1.56 at.% Ga-substituted Ge (Fd-3m, impurity density 6.8×10²⁰ cm⁻³), periodic neutral impurities, r2SCAN lattice of the undoped host, spin-orbit coupling neglected, conduction band minimum taken at the L point by r2SCAN (remark: the same calculation in HSE06 missed its lab check) → increase in the absorption threshold energy on adding the same number of holes to the undoped host in jellium 0.644 eV, hole optical effective mass (undoped host, same hole concentration, jellium background) 0.288 m_e, unscreened intraband plasma energy ħω_p of the undoped host cell charged with an equal number of holes in jellium 1.81 eV
GaN (space group P63mc) with 1.39% Sn occupancy of the Ga sites (6.1×10²⁰ Sn atoms per cm³), neutral dopants on a regular lattice, r2SCAN cell of the dopant-free crystal, SOC off by r2SCAN (remark: the same calculation in HSE06 missed its lab check) → Burstein–Moss shift of the undoped host at the same electron concentration in the rigid-band approximation 1.088 eV, m*e,opt of the undoped host in the RBA at matched carrier density 0.370 m_e, unscreened plasma energy Ep for an equal density of conduction electrons in the frozen band structure of the undoped crystal 1.51 eV
0.781 at.% Bi-substituted Ge (Fd-3m, impurity density 3.4×10²⁰ cm⁻³), periodic neutral impurities, r2SCAN lattice of the undoped host, spin-orbit coupling neglected, conduction band minimum taken at the L point by HSE06 on r²SCAN geometries (remark: this method missed its lab check; the sampled k-points may miss some valleys) → blue shift of the absorption edge of the undoped host at the same electron concentration in jellium 0.345 eV, electron optical effective mass (undoped host, same electron concentration, jellium background) 0.145 m_e, unscreened ωp of the jellium-compensated pristine host at equal electron concentration 1.80 eV
InGaZnO4 (R3m) with [Ge_Ga] = 7.7×10²⁰ cm⁻³ (6.25% of all Ga sites), Ga and Zn ordered into separate layers, periodic impurities in the neutral charge state, lattice vectors from r2SCAN before doping, SOC off by r2SCAN (remark: the same calculation in HSE06 missed its lab check) → Burstein–Moss shift of the undoped host at the same electron concentration in the rigid-band approximation 1.005 eV, m*e,opt of the undoped host in the RBA at matched carrier density 0.391 m_e, unscreened plasma energy Ep for an equal density of conduction electrons in the frozen band structure of the undoped crystal 1.64 eV
GaAs:Cd (F-43m, N_Cd = 3.4×10²⁰ cm⁻³, 1.56% of Ga sites), neutral dopants on a regular lattice, r2SCAN cell of the dopant-free crystal, SOC off by LAK on r²SCAN geometries (remark: the same calculation in HSE06 missed its lab check) → Burstein–Moss shift of the undoped host at the same hole concentration in the rigid-band approximation 0.281 eV, optical hole mass with EF shifted rigidly in the undoped host bands to give the same hole count 0.410 m_e, unscreened ħω_p (undoped host, rigid bands, same hole concentration) 1.07 eV
SnO2 (P42/mnm) doped on the Sn site at an atomic ratio As/(As+Sn) of 6.25% (1.7×10²¹ cm⁻³), neutral dopants on a regular lattice, r2SCAN cell of the dopant-free crystal, SOC off by HSE06 on r²SCAN geometries (remark: this method missed its lab check) → Burstein–Moss shift of the undoped host at the same electron concentration in the rigid-band approximation 1.856 eV, m*e,opt of the undoped host in the RBA at matched carrier density 0.430 m_e, unscreened plasma energy Ep for an equal density of conduction electrons in the frozen band structure of the undoped crystal 2.35 eV
0.781 at.% P-substituted Ge (Fd-3m, impurity density 3.4×10²⁰ cm⁻³), periodic neutral impurities, r2SCAN lattice of the undoped host, spin-orbit coupling neglected, conduction band minimum taken at the L point by r2SCAN (remark: the same calculation in HSE06 missed its lab check; the sampled k-points may miss some valleys) → blue shift of the absorption edge of the undoped host at the same electron concentration in jellium 0.370 eV, electron optical effective mass (undoped host, same electron concentration, jellium background) 0.145 m_e, unscreened ωp of the jellium-compensated pristine host at equal electron concentration 1.80 eV
1.56 at.% As-substituted Ge (Fd-3m, impurity density 6.8×10²⁰ cm⁻³), periodic neutral impurities, r2SCAN lattice of the undoped host, spin-orbit coupling neglected, conduction band minimum taken at the L point by r2SCAN (remark: the same calculation in HSE06 missed its lab check; the sampled k-points may miss some valleys) → blue shift of the absorption edge of the undoped host at the same electron concentration in jellium 0.498 eV, electron optical effective mass (undoped host, same electron concentration, jellium background) 0.167 m_e, unscreened ωp of the jellium-compensated pristine host at equal electron concentration 2.38 eV
InP (F-43m) with S on 3.7% of the P sites (7.3×10²⁰ cm⁻³), periodic array of neutral dopants, at the undoped r2SCAN+rVV10 lattice, no spin-orbit coupling by HSE06 on r²SCAN geometries (remark: this method missed its lab check; the sampled k-points may miss some valleys) → blue shift of the absorption edge of the undoped host at the same electron concentration in jellium 1.085 eV, electron optical effective mass (undoped host, same electron concentration, jellium background) 0.271 m_e, unscreened ωp of the jellium-compensated pristine host at equal electron concentration 1.92 eV
SnO2 (P42/mnm) with Ta on 3.12% of the Sn sites (8.6×10²⁰ cm⁻³), periodic array of neutral dopants, at the undoped r2SCAN lattice, no spin-orbit coupling by LAK on r²SCAN geometries (remark: the same calculation in HSE06 missed its lab check) → Burstein–Moss shift of the undoped host at the same electron concentration in the rigid-band approximation 1.238 eV, m*e,opt of the undoped host in the RBA at matched carrier density 0.381 m_e, unscreened plasma energy Ep for an equal density of conduction electrons in the frozen band structure of the undoped crystal 1.77 eV
Y-doped ZnO (P63mc, 2.78% of Zn sites substituted, 1.2×10²¹ cm⁻³), neutral dopants on a regular lattice, r2SCAN cell of the dopant-free crystal, SOC off by TASK on r²SCAN geometries (remark: the same calculation in HSE06 missed its lab check) → Burstein–Moss shift of the undoped host at the same electron concentration in the rigid-band approximation 1.281 eV, m*e,opt of the undoped host in the RBA at matched carrier density 0.460 m_e, unscreened plasma energy Ep for an equal density of conduction electrons in the frozen band structure of the undoped crystal 1.88 eV
Cl-doped In2O3 (Ia-3, 4.17% of O sites substituted, 1.9×10²¹ cm⁻³), neutral dopants on a regular lattice, r2SCAN cell of the dopant-free crystal, SOC off by LAK on r²SCAN geometries (remark: the same calculation in HSE06 missed its lab check) → Burstein–Moss shift of the undoped host at the same electron concentration in the rigid-band approximation 1.680 eV, m*e,opt of the undoped host in the RBA at matched carrier density 0.463 m_e, unscreened plasma energy Ep for an equal density of conduction electrons in the frozen band structure of the undoped crystal 2.39 eV